Simulation summary

- a-HfO2 with a surface OH coverage of 6.7 per nm², GaCl3 adsorbed on a full inhibitor layer of aniline (bound by aniline + OH* → C6H6N* + H2O; 4.2 per nm²), less one molecule per cell,, 1.19 nm² cell: transition-state theory on ωB97M-V//r2SCAN+rVV10 (remark: not checked against measurements; one patch of a glass that a learned potential made; with estimated vibrations) molecular desorption activation energy from the local Arrhenius slope at 250 °C 1.16 eV, log10[k_des,mol (s⁻¹)] at 150 °C 4.0, log10[k_des,mol (s⁻¹)] at 250 °C 6.6, log10[k_des,mol (s⁻¹)] at 350 °C 8.4
- Ru(0001), with a quarter layer of O in hcp hollows (2×2), tricarbonyl(trimethylenemethane)ruthenium adsorbed on a full inhibitor layer of aniline (bound by aniline → C6H6N* + ½ H2; 4.0 per nm²), less one molecule per cell,, 1.76 nm² cell: transition-state theory on optB88-vdW//r2SCAN+rVV10 (remark: not checked against measurements; with estimated vibrations) molecular desorption activation energy from the local Arrhenius slope at 250 °C 1.03 eV, log10[k_des,mol (s⁻¹)] at 150 °C 5.3, log10[k_des,mol (s⁻¹)] at 250 °C 7.7, log10[k_des,mol (s⁻¹)] at 350 °C 9.2
- OCH3-functionalized α-cristobalite SiO2(101) (4.9 groups nm⁻²), MoCl5 adsorbed, 1.63 nm² cell: transition-state theory on r2SCAN+rVV10 (remark: not checked against measurements) molecular desorption activation energy from the local Arrhenius slope at 250 °C 0.71 eV, log10 of the desorption prefactor of the molecularly adsorbed species in s⁻¹ at 250 °C 17.7, log10[k_des,mol (s⁻¹)] at 150 °C 9.2, log10[k_des,mol (s⁻¹)] at 250 °C 10.8, log10[k_des,mol (s⁻¹)] at 350 °C 11.9, log10[k_des,mol (s⁻¹)] at 450 °C 12.7
- bare tungsten(110), MoF6 adsorbed on a full inhibitor layer of ethanol (bound by EtOH → C2H5O* + ½ H2; 6.7 per nm²), less one molecule per cell,, 1.48 nm² cell: transition-state theory on rev-vdW-DF2//r2SCAN+rVV10 (remark: not checked against measurements; each molecule is taken to wait as the bound ion; the adsorbed precursor is ionized, so this holds only at about one per cell; the reference layer relaxed to a lower form; with estimated vibrations) molecular desorption activation energy from the local Arrhenius slope at 400 °C 1.44 eV, log10[k_des,mol (s⁻¹)] at 250 °C 1.4, log10[k_des,mol (s⁻¹)] at 400 °C 4.5, log10[k_des,mol (s⁻¹)] at 550 °C 6.5